DFT results

Within r2SCAN+rVV10, MoN(10-11) [P6_3mc]/W(110) [Im-3m] is found to have a work of separation per unit area of 5.19 J/m2, a shortest distance across the interface of 2.01 Å and a work function difference (MoN minus W) of -1.04 eV.
Mo(111) [Im-3m]/Pd13Te3(111) [Fd-3m] was studied in r2SCAN+rVV10, where its work of separation per unit area equals 4.77 J/m2, its shortest distance across the interface equals 2.65 Å and its work function difference (Mo minus Pd13Te3) equals -0.67 eV.
Within r2SCAN+rVV10, VRh3(111) [Pm-3m]/NbBO4(110) [I4_1/amd] (remark: this method failed a lab check: work of separation) is found to have a work of separation per unit area of 2.29 J/m2.
Within r2SCAN+rVV10, BeO2H2(001) [P2_12_12_1]/BAsO4(100) [I-4] is found to have a work of separation per unit area of 0.90 J/m2, a shortest distance across the interface of 1.49 Å and an interfacial dipole energy of -2.24 eV.
Pnma Sb2Se3(100) on R-3m Ba3As2O8(01-12) was studied in r2SCAN+rVV10, where its work of separation per unit area equals 0.38 J/m2, its shortest distance across the interface equals 2.30 Å and its interfacial dipole energy equals 1.06 eV.
Within r2SCAN+rVV10, MoSi2(001) [I4/mmm]/Zr3GeO8(001) [I-42m] (remark: this method failed a lab check: work of separation) is found to have a work of separation per unit area of 1.89 J/m2.
Within r2SCAN+rVV10, the Li(110)/C49-structured TiSi2(010) interface (remark: this method failed its lab check) is found to have an interface separation energy of 1.79 J/m2, a min(W_sep, 2γ_metal) of 1.10 J/m2 and a Young contact angle θ_Y of 0 degrees.
Within r2SCAN+rVV10, MnPt(110) [P4/mmm]/Sr2PdO3(001) [Immm] (remark: this method failed a lab check: work of separation) is found to have a work of separation per unit area of 1.87 J/m2.
Within r2SCAN+rVV10, Sb(0001) on SiO2(100) (rutile structure) (remark: this method failed a lab check: a work of adhesion's change between two substrates) is found to have an interface separation energy of 0.21 J/m2 and a min(W_sep, 2γ_metal) of 0.21 J/m2.
Within r2SCAN+rVV10, ScAs(100) [Fm-3m]/ZrW2(100) [Fd-3m] is found to have a work of separation per unit area of 3.11 J/m2, a shortest distance across the interface of 2.65 Å and a work function difference (ScAs minus ZrW2) of 0.18 eV.
InGaAs2(112) [P-4m2] [zincblende (110)]/Tm2O3(110) [Ia-3] was studied in r2SCAN+rVV10, where its work of separation per unit area equals 0.70 J/m2, its shortest distance across the interface equals 1.95 Å and its interfacial dipole energy equals 1.74 eV.
LaPd3(100) [Pm-3m]/CaO(100) [Fm-3m] was studied in r2SCAN+rVV10 (remark: this method failed a lab check: work of separation), where its work of separation per unit area equals 1.33 J/m2.
P4/mmm FePt(001) on Fd-3m ZnCr2O4(100) was studied in r2SCAN+rVV10 (remark: this method failed a lab check: work of separation), where its work of separation per unit area equals 3.39 J/m2.
I41/a CaZnF4(001) on F-43m BN(100) was studied in r2SCAN+rVV10, where its work of separation per unit area equals 2.98 J/m2, its shortest distance across the interface equals 1.51 Å and its interfacial dipole energy equals -2.39 eV.
ZnS(100) [F-43m]/B6O(01-12) [R-3m] was studied in r2SCAN+rVV10, where its work of separation per unit area equals 2.53 J/m2, its shortest distance across the interface equals 1.91 Å and its interfacial dipole energy equals -1.06 eV.
Within r2SCAN+rVV10, Pd(110) [Fm-3m]/HfGeTe4(010) [Cmc2_1] (remark: this method failed a lab check: work of separation) is found to have a work of separation per unit area of 1.84 J/m2.